Computed values

Q: What does r²SCAN give for CeAsSe in Pnma?
A: The interband ε2 (3 eV) is 12 and the interband ε2 (5 eV) is 9.4.

Q: What does GW (G0W0@r²SCAN) give for Ba2MgBiSb in Cmc21?
A: The theoretical band gap is 1.49 eV.

Q: What does r²SCAN give for CsPb2IF4 in P4/mmm?
A: The electron density of states mass is 0.38 m_e, the effective density of conduction states at 300 K is 6e+18 per cm³, the distance to the next conduction band is 1.81 eV, the hole mass is 0.91 m_e, the hole density of states mass is 3.6 m_e and the effective density of valence states at 300 K is 1.7e+20 per cm³.

Q: What does r²SCAN give for SrMgPdAg in R3m?
A: The field gradient Vzz (Sr) is -5.16 ×10²¹ V/m², the field gradient's asymmetry (Sr) is 0.00, the quadrupole coupling size (Sr) is 38.0 MHz, the highest NQR line (Sr) is 6.34 MHz, the field gradient Vzz (Mg) is 2.38 ×10²¹ V/m² and the field gradient's asymmetry (Mg) is 0.00.